Calculations on Mo(N(CH3)2)4 adsorbed on Mo(321) precovered with 3.0 N(CH3)2 per nm² (1.67 nm² cell) with r2SCAN+rVV10//rev-vdW-DF2 (remark: a rough estimate, and no saddle) yield an energy to press the molecule through the layer, relative to the gas of 0.76 eV.

With r2SCAN+rVV10//rev-vdW-DF2, we obtain for Sc(N(CH3)2)3 adsorbed on Al/Sc-terminated Al3Sc(111) precovered with 3.4 CH3CH(CH2)CH3 per nm² (2.03 nm² cell) (remark: a rough estimate, and no saddle; the path's top lies elsewhere) an energy to press the molecule through the layer, relative to the gas of 0.42 eV.

With rev-vdW-DF2, we obtain for SiH3N(CH3)2 adsorbed on Si-terminated CoSi2(111) precovered with 3.4 acac per nm² (1.49 nm² cell, acac: acetylacetonate) (remark: the layer has a lower arrangement that the search missed; a rough estimate, and no saddle; the path's top lies elsewhere) an energy to press the molecule through the layer, relative to the gas of 0.75 eV.

Calculations on SiH4* on Mo3Si(110) (Si-terminated) with 7.4 Br per nm² pre-adsorbed (surface cell area 1.35 nm²) with r2SCAN+rVV10//rev-vdW-DF2 (remark: a rough estimate, and no saddle) yield an energy to press the molecule through the layer, relative to the gas of 0.60 eV.